Simulation summary

Formula & System & Theory & Shortest O-Rh distance (adsorbate O, surface Rh) [Å] \\
\hline
atomic O adsorbed on Rh(111) precovered with 1.9 (Cp) per nm² & 1.57 nm² cell & rev-vdW-DF2 & 2.01 \\